{"formula": "tetragonal germanium(IV) oxide", "case": "substitutional Ag impurity at the Ge site (AgGe), charge 0, spin 1/2, about D2h symmetry, nucleus: Ge with 6 O at 1.82 to 1.92 Å, 3.48 Å from the atom with the most spin, mean of 4 alike", "xc": "HSE06 hybrid DFT", "remark": "the isotropic part lacks core polarization", "⁷³Ge hyperfine principal value A1 (ordered by increasing magnitude) [MHz]": -0.22, "intermediate-magnitude principal value of the ⁷³Ge hyperfine tensor [MHz]": 0.91, "germanium-73 hyperfine interaction along the principal axis of strongest coupling [MHz]": 0.96}